bare Ru(0001), reaction Ru(tmm)(CO)3 → C7H5O3Ru* + H* (by C-H scission; Ru(tmm)(CO)3 = tricarbonyl(trimethylenemethane)ruthenium) at a full inhibitor layer of 2,2,6,6-tetramethyl-3,5-heptanedione (enol) (bound by Hthd → C11H19O2* + ½ H2; 1.9 per nm²), 1.57 nm² cell, gas at 10 Pa by transition-state theory on r2SCAN+rVV10 (remark: not checked against measurements; an unconfirmed saddle; assumes that the H is carried off; the inhibitors move aside, over an unknown barrier; the top may be a constrained point on the way into the layer; with estimated vibrations) → log10 of the site-normalised net rate (s⁻¹) at 150 °C, parallel reactions not considered -20.2, log10 of the site-normalised net rate (s⁻¹) at 250 °C, parallel reactions not considered -16.6, log10 of the site-normalised net rate (s⁻¹) at 350 °C, parallel reactions not considered -14.1
Si dangling bond with two Si and one O back bonds near the Si(001)/HfSiO4 interface, 0.6 Å into the Si from interface 2, the lower (001) face of Si against HfSiO4, total charge +1, reaction: Si-H + H in a bond of the channel → bare Si + H2 by DFT-HSE06 (remark: one path at one site in one model; this method missed its lab check) → energy of the initial state with respect to a lone neutral dangling bond, a free H2 molecule and a hole at the Si VBM -1.01 eV, energy of the transition state with respect to a lone neutral dangling bond, a free H2 molecule and a hole at the Si VBM 0.64 eV, final-state energy minus the summed energies of the lone neutral dangling bond, gas-phase H2 and a hole at the Si valence band edge -0.24 eV
Au2InGa2 in P63/mmc by PBEsol + Boltzmann transport (remark: the same calculation in r2SCAN missed its lab check) → ρ_ph along the a axis at 373 K 12.9 uOhm cm, electron-phonon resistivity at 373 K along [001] 28.1 uOhm cm, direction-averaged phonon-limited resistivity at 373 K 15.7 uOhm cm
YAl3N4 in Cm, monoclinic, Mn at the Y position, ordered phase of the alloy by DFT-HSE06 (remark: this method missed its lab check) → maximum stable charge state, q_max 2 e, lowest thermodynamically stable charge state -1 e
amorphous InGaZnO4, Ga atom (bonded to 4 O; 2.76 Å from the defect) at an O vacancy holding one H (charge -1; as H on metal; the missing O was bonded to 1 In, 2 Ga and 1 Zn; nearest metals Zn at 1.8 Å, Ga at 2.2 Å, Ga at 2.4 Å, In at 2.5 Å and Ga at 2.9 Å) by LAK on r2SCAN geometries (remark: such values missed their lab check; a learned potential made the glass; it may ionize in a larger cell; metals trap two of the electrons, and in HSE06 such forms are almost never as stable as charge +1; includes a lasting rearrangement of the glass) → ⁷¹Ga C_Q 14.2 MHz
zinc-blende InAs, Sn at the As position, atoms exchanged with reservoirs of the pure elements by DFT-HSE06 (remark: not checked against measurements) → formation energy ΔE_f with the Fermi level at the center of the bandgap 1.87 eV, q minimizing the formation energy E_f(q) at E_F = E_g/2 above the VBM 0.00 e, E_f(q = +1, E_F = E_VBM) 1.79 eV, E_f(q = 0, E_F = E_VBM) 1.87 eV, E_f(q = -1, E_F = E_VBM) 2.24 eV
Al2O3/Al0.25Ga0.75N(0001), O atom (bonded to 3 Al at 1.77 to 2.01 Å; 4.5 Å from the defect's centre; 5.1 Å into the amorphous Al2O3 from the interface at the N face (000-1) of Al0.25Ga0.75N) at an O vacancy (charge +2; 3.2 Å into the amorphous Al2O3 from the interface at the N face (000-1) of Al0.25Ga0.75N) in a stack by r2SCAN ΔSCF on HSE06 geometries (remark: atoms' shifts narrowly missed their lab check; one small model of the interface; the glass has partly ordered; includes a wider rearrangement of the stack; atoms move off their sites) → change in the same atom's O 1s binding energy on introducing the defect 0.00 eV
Σ35 (513)[11-2] symmetric tilt grain boundary in CsCl-type IrAl by DFT-r2SCAN (remark: not checked against measurements) → work of separation 3.18 J/m²
ZrSi in Cmcm, orthorhombic, disorder due to antisite defects, degree of long-range order η = 0.75, 1 for perfect order, 0 for a random alloy by r2SCAN on PBEsol geometries (remark: the lattice partly rebuilt itself on relaxing; a cell changed shape, which a film might not allow) → electronic density of states at the Fermi energy, N(E_F) 0.47 states/(eV atom), per-atom energy increase over the pristine crystal 0.368 eV per atom
amorphous Ga-Zn oxide (Ga:Zn = 1:5), O atom (bonded to 1 Ga and 2 Zn at 1.83 to 1.92 Å), defect-free, quenched sample 2 by r2SCAN with semicore states (remark: such values missed their lab check; a learned potential made the glass) → nuclear quadrupole coupling constant C_Q of ¹⁷O 4.71 MHz
aqueous cleavage of the Sb-O bond of Sb(OH)2-OSb(OH)2 (a cluster model of the native oxide of a III-V compound of Sb) by HF with H3O⁺, microsolvated by 3 additional H2O, c(preassociated etchant) = 1 mol/L, associative path by LC-ωPBE-D3(BJ)/SMD//B3LYP-D4 (remark: this method missed its lab check; rough, as its top isn't a saddle) → overall free-energy barrier ΔG‡ (25 °C, largest climb from the reactants or any earlier minimum) 19.7 kJ mol⁻¹, common logarithm of the transition-state theory (TST) rate per bond per second with 1 molar pre-associated etchant at 25 °C 9.3
free-standing HfO2 slab (parent phase: cubic Fm-3m, orientation: (110), cation layers: 7), both faces clean, not allowed to lower its symmetry by one-shot HSE06 on r2SCAN+rVV10 orbitals and geometries (remark: not checked against measurements; keeps its phase only while its symmetry is held) → surface energy σ (mean of both faces) 1.54 J/m², energy with respect to the bulk monoclinic (P21/c) phase 731.8 meV per cation